Calculated properties

1. intermetallic Sc4Ir2Cu (R-3m, no. 166): r²SCAN computed band gap including spin-orbit coupling 0.00 eV